DFT results

Compound  System  Functional  Remark  Result
isolated neutral Y–Ru atom pair  lowest electronic state found, relative to the separated-atom limit  scalar-relativistic ωB97M-V  not checked against measurements  two-body interaction energy at 0.7 Å separation 840.1 eV; two-body interaction energy at 0.8 Å separation 510.3 eV; two-body interaction energy at 0.9 Å separation 305.5 eV; two-body interaction energy at 1 Å separation 182.2 eV; two-body interaction energy at 1.1 Å separation 108.9 eV; two-body interaction energy at 1.2 Å separation 64.66 eV
an isolated pair of neutral N and Sn atoms  lowest electronic state found, relative to the separate atoms  scalar-relativistic CCSD(T)  not checked against measurements  two-body interaction energy at 0.15 Å separation 11432.8 eV; two-body interaction energy at 0.2 Å separation 6657.6 eV; two-body interaction energy at 0.25 Å separation 4132.4 eV; two-body interaction energy at 0.3 Å separation 2707.5 eV; two-body interaction energy at 0.35 Å separation 1869.8 eV; two-body interaction energy at 0.4 Å separation 1347.6 eV
isolated neutral Na–S atom pair  lowest electronic state found, relative to the separated-atom limit  scalar-relativistic PBE0  not checked against measurements  two-body interaction energy at 1.5 Å separation 6.002 eV; two-body interaction energy at 1.6 Å separation 3.472 eV; two-body interaction energy at 1.8 Å separation 0.309 eV; two-body interaction energy at 2 Å separation -1.326 eV; two-body interaction energy at 2.2 Å separation -2.220 eV
an isolated pair of neutral Zr and Pt atoms  lowest electronic state found, relative to the separate atoms  scalar-relativistic r2SCAN  not checked against measurements; r2SCAN's free Zr atom has a configuration that isn't the lowest in CCSD(T); lacks spin-orbit coupling, which matters here  two-body interaction energy at 1.1 Å separation 144.9 eV; two-body interaction energy at 1.2 Å separation 88.38 eV; two-body interaction energy at 1.3 Å separation 53.44 eV; two-body interaction energy at 1.4 Å separation 31.30 eV; two-body interaction energy at 1.5 Å separation 17.05 eV; two-body interaction energy at 1.6 Å separation 8.041 eV
isolated neutral C–In atom pair  lowest electronic state found, relative to the separated-atom limit  scalar-relativistic LDA  not checked against measurements  two-body interaction energy at 1.6 Å separation -0.219 eV; two-body interaction energy at 1.8 Å separation -2.583 eV; two-body interaction energy at 2 Å separation -3.547 eV
an isolated pair of neutral Co and Re atoms  lowest electronic state found, relative to the separate atoms  scalar-relativistic LDA  not checked against measurements; lacks spin-orbit coupling, which matters here  two-body interaction energy at 1 Å separation 128.6 eV; two-body interaction energy at 1.1 Å separation 74.10 eV; two-body interaction energy at 1.2 Å separation 41.42 eV; two-body interaction energy at 1.3 Å separation 22.01 eV; two-body interaction energy at 1.4 Å separation 10.65 eV; two-body interaction energy at 1.5 Å separation 4.102 eV
an isolated pair of neutral Ge and Nb atoms  lowest electronic state found, relative to the separate atoms  scalar-relativistic CCSD(T)  not checked against measurements  two-body interaction energy at 0.9 Å separation 232.5 eV; two-body interaction energy at 1 Å separation 150.0 eV; two-body interaction energy at 1.1 Å separation 97.41 eV; two-body interaction energy at 1.2 Å separation 63.02 eV; two-body interaction energy at 1.3 Å separation 40.40 eV; two-body interaction energy at 1.4 Å separation 25.53 eV
isolated neutral Ar–I atom pair  lowest electronic state found, relative to the separated-atom limit  scalar-relativistic ωB97M-V  not checked against measurements  two-body interaction energy at 2 Å separation 5.715 eV; two-body interaction energy at 2.2 Å separation 2.921 eV; two-body interaction energy at 2.4 Å separation 1.450 eV; two-body interaction energy at 2.6 Å separation 0.689 eV; two-body interaction energy at 2.8 Å separation 0.302 eV; two-body interaction energy at 3 Å separation 0.112 eV
isolated neutral K–In atom pair  lowest electronic state found, relative to the separated-atom limit  scalar-relativistic CCSD(T)  not checked against measurements  two-body interaction energy at 0.3 Å separation 6464.0 eV; two-body interaction energy at 0.35 Å separation 4362.3 eV; two-body interaction energy at 0.4 Å separation 3063.2 eV; two-body interaction energy at 0.45 Å separation 2224.5 eV; two-body interaction energy at 0.5 Å separation 1660.1 eV; two-body interaction energy at 0.6 Å separation 977.5 eV
isolated neutral K–Pd atom pair  lowest electronic state found, relative to the separated-atom limit  scalar-relativistic LDA  not checked against measurements  two-body interaction energy at 0.6 Å separation 890.8 eV; two-body interaction energy at 0.7 Å separation 525.2 eV; two-body interaction energy at 0.8 Å separation 306.0 eV; two-body interaction energy at 0.9 Å separation 182.9 eV; two-body interaction energy at 1 Å separation 112.8 eV; two-body interaction energy at 1.1 Å separation 70.97 eV
isolated neutral Co–Ba atom pair  lowest electronic state found, relative to the separated-atom limit  scalar-relativistic CCSD(T)  not checked against measurements  two-body interaction energy at 1 Å separation 147.3 eV; two-body interaction energy at 1.1 Å separation 89.47 eV; two-body interaction energy at 1.2 Å separation 54.89 eV; two-body interaction energy at 1.3 Å separation 33.65 eV; two-body interaction energy at 1.4 Å separation 20.31 eV; two-body interaction energy at 1.5 Å separation 11.89 eV
isolated neutral Sr–Ba atom pair  lowest electronic state found, relative to the separated-atom limit  scalar-relativistic CCSD(T)  not checked against measurements  two-body interaction energy at 0.8 Å separation 631.8 eV; two-body interaction energy at 0.9 Å separation 411.5 eV; two-body interaction energy at 1 Å separation 281.0 eV; two-body interaction energy at 1.1 Å separation 196.7 eV; two-body interaction energy at 1.2 Å separation 138.8 eV; two-body interaction energy at 1.3 Å separation 99.63 eV
isolated neutral F–Tl atom pair  lowest electronic state found, relative to the separated-atom limit  scalar-relativistic PBE0  not checked against measurements  two-body interaction energy at 0.6 Å separation 628.1 eV; two-body interaction energy at 0.7 Å separation 365.6 eV; two-body interaction energy at 0.8 Å separation 220.8 eV
an isolated pair of neutral Be and Al atoms  lowest electronic state found, relative to the separate atoms  scalar-relativistic r2SCAN  not checked against measurements  two-body interaction energy at 1.2 Å separation 11.59 eV; two-body interaction energy at 1.3 Å separation 8.180 eV; two-body interaction energy at 1.4 Å separation 5.541 eV; two-body interaction energy at 1.5 Å separation 3.542 eV; two-body interaction energy at 1.6 Å separation 2.084 eV; two-body interaction energy at 1.8 Å separation 0.398 eV
isolated neutral Co–Hg atom pair  lowest electronic state found, relative to the separated-atom limit  scalar-relativistic LDA  not checked against measurements  two-body interaction energy at 1.4 Å separation 28.94 eV; two-body interaction energy at 1.5 Å separation 18.38 eV; two-body interaction energy at 1.6 Å separation 11.44 eV; two-body interaction energy at 1.8 Å separation 4.064 eV; two-body interaction energy at 2 Å separation 0.753 eV; two-body interaction energy at 2.2 Å separation -0.484 eV
isolated neutral Zr–Hg atom pair  lowest electronic state found, relative to the separated-atom limit  scalar-relativistic CCSD(T)  not checked against measurements  two-body interaction energy at 1.5 Å separation 34.86 eV; two-body interaction energy at 1.6 Å separation 24.04 eV; two-body interaction energy at 1.8 Å separation 11.52 eV; two-body interaction energy at 2 Å separation 5.446 eV; two-body interaction energy at 2.2 Å separation 2.468 eV; two-body interaction energy at 2.4 Å separation 1.064 eV
isolated neutral F–Mo atom pair  lowest electronic state found, relative to the separated-atom limit  scalar-relativistic ωB97M-V  not checked against measurements  two-body interaction energy at 0.5 Å separation 767.4 eV; two-body interaction energy at 0.6 Å separation 425.2 eV; two-body interaction energy at 0.7 Å separation 234.1 eV; two-body interaction energy at 0.8 Å separation 131.9 eV; two-body interaction energy at 0.9 Å separation 76.55 eV; two-body interaction energy at 1 Å separation 45.19 eV
isolated neutral F–Cs atom pair  lowest electronic state found, relative to the separated-atom limit  scalar-relativistic Hartree-Fock  not checked against measurements  two-body interaction energy at 1.1 Å separation 48.97 eV; two-body interaction energy at 1.2 Å separation 29.84 eV; two-body interaction energy at 1.3 Å separation 18.22 eV; two-body interaction energy at 1.4 Å separation 11.00 eV; two-body interaction energy at 1.5 Å separation 6.338 eV; two-body interaction energy at 1.6 Å separation 3.194 eV
isolated neutral B–Ta atom pair  lowest electronic state found, relative to the separated-atom limit  scalar-relativistic Hartree-Fock  not checked against measurements  two-body interaction energy at 0.45 Å separation 784.3 eV; two-body interaction energy at 0.5 Å separation 571.8 eV; two-body interaction energy at 0.6 Å separation 322.4 eV
isolated neutral K–Rh atom pair  lowest electronic state found, relative to the separated-atom limit  scalar-relativistic r2SCAN  not checked against measurements  two-body interaction energy at 1.2 Å separation 43.59 eV; two-body interaction energy at 1.3 Å separation 27.13 eV; two-body interaction energy at 1.4 Å separation 16.43 eV; two-body interaction energy at 1.5 Å separation 9.535 eV; two-body interaction energy at 1.6 Å separation 5.189 eV; two-body interaction energy at 1.8 Å separation 1.020 eV
isolated neutral V–Ni atom pair  lowest electronic state found, relative to the separated-atom limit  scalar-relativistic CCSD(T)  not checked against measurements  two-body interaction energy at 0.6 Å separation 559.8 eV; two-body interaction energy at 0.7 Å separation 305.1 eV; two-body interaction energy at 0.8 Å separation 176.3 eV; two-body interaction energy at 0.9 Å separation 104.5 eV; two-body interaction energy at 1 Å separation 61.53 eV; two-body interaction energy at 1.1 Å separation 35.46 eV
an isolated pair of neutral Ge and Sr atoms  lowest electronic state found, relative to the separate atoms  scalar-relativistic Hartree-Fock  not checked against measurements  two-body interaction energy at 1.3 Å separation 48.57 eV; two-body interaction energy at 1.4 Å separation 33.69 eV; two-body interaction energy at 1.5 Å separation 23.66 eV; two-body interaction energy at 1.6 Å separation 16.87 eV; two-body interaction energy at 1.8 Å separation 9.015 eV; two-body interaction energy at 2 Å separation 4.953 eV
isolated neutral Na–Ca atom pair  lowest electronic state found, relative to the separated-atom limit  scalar-relativistic PBE0  not checked against measurements  two-body interaction energy at 2.6 Å separation 0.659 eV; two-body interaction energy at 2.8 Å separation 0.240 eV; two-body interaction energy at 3 Å separation -0.029 eV; two-body interaction energy at 3.25 Å separation -0.213 eV
isolated neutral P–Re atom pair  lowest electronic state found, relative to the separated-atom limit  scalar-relativistic MP2  not checked against measurements; lacks spin-orbit coupling, which matters here  two-body interaction energy at 0.9 Å separation 194.0 eV; two-body interaction energy at 1 Å separation 120.1 eV; two-body interaction energy at 1.1 Å separation 75.04 eV; two-body interaction energy at 1.2 Å separation 47.78 eV; two-body interaction energy at 1.3 Å separation 29.60 eV; two-body interaction energy at 1.4 Å separation 16.91 eV
isolated neutral Al–Fe atom pair  lowest electronic state found, relative to the separated-atom limit  scalar-relativistic r2SCAN  not checked against measurements  two-body interaction energy at 1 Å separation 55.72 eV; two-body interaction energy at 1.1 Å separation 34.84 eV; two-body interaction energy at 1.2 Å separation 21.80 eV; two-body interaction energy at 1.3 Å separation 13.74 eV; two-body interaction energy at 1.4 Å separation 8.607 eV; two-body interaction energy at 1.5 Å separation 5.203 eV
isolated neutral Co–Pt atom pair  lowest electronic state found, relative to the separated-atom limit  scalar-relativistic ωB97M-V  not checked against measurements  two-body interaction energy at 0.8 Å separation 420.7 eV; two-body interaction energy at 0.9 Å separation 247.0 eV
an isolated pair of neutral F and Pb atoms  lowest electronic state found, relative to the separate atoms  scalar-relativistic CCSD(T)  not checked against measurements; lacks spin-orbit coupling, which matters here  two-body interaction energy at 1.5 Å separation 2.977 eV; two-body interaction energy at 1.6 Å separation -0.532 eV; two-body interaction energy at 1.8 Å separation -3.780 eV
isolated neutral Ti–W atom pair  lowest electronic state found, relative to the separated-atom limit  scalar-relativistic MP2  not checked against measurements; lacks spin-orbit coupling, which matters here; less sure, as one determinant describes the pair poorly; far from CCSD(T), as second order isn't enough  two-body interaction energy at 1.6 Å separation -2.829 eV
isolated neutral Rh–Pt atom pair  lowest electronic state found, relative to the separated-atom limit  scalar-relativistic r2SCAN  not checked against measurements; lacks spin-orbit coupling, which matters here  two-body interaction energy at 1.1 Å separation 155.1 eV; two-body interaction energy at 1.2 Å separation 96.26 eV; two-body interaction energy at 1.3 Å separation 59.85 eV; two-body interaction energy at 1.4 Å separation 35.82 eV; two-body interaction energy at 1.5 Å separation 20.70 eV; two-body interaction energy at 1.6 Å separation 11.18 eV
isolated neutral Pd–Ba atom pair  lowest electronic state found, relative to the separated-atom limit  scalar-relativistic MP2  not checked against measurements  two-body interaction energy at 0.6 Å separation 1953.3 eV; two-body interaction energy at 0.7 Å separation 1133.4 eV; two-body interaction energy at 0.9 Å separation 441.5 eV; two-body interaction energy at 1 Å separation 274.1 eV; two-body interaction energy at 1.1 Å separation 170.2 eV; two-body interaction energy at 1.2 Å separation 106.0 eV
an isolated pair of neutral Ne and Sr atoms  lowest electronic state found, relative to the separate atoms  scalar-relativistic Hartree-Fock  not checked against measurements  two-body interaction energy at 3 Å separation 0.239 eV; two-body interaction energy at 3.25 Å separation 0.169 eV; two-body interaction energy at 3.5 Å separation 0.116 eV
isolated neutral Zr–Re atom pair  lowest electronic state found, relative to the separated-atom limit  scalar-relativistic LDA  not checked against measurements  two-body interaction energy at 0.35 Å separation 10068.9 eV; two-body interaction energy at 0.4 Å separation 6910.4 eV; two-body interaction energy at 0.45 Å separation 4846.3 eV; two-body interaction energy at 0.5 Å separation 3417.9 eV; two-body interaction energy at 0.6 Å separation 1802.3 eV; two-body interaction energy at 0.7 Å separation 1027.1 eV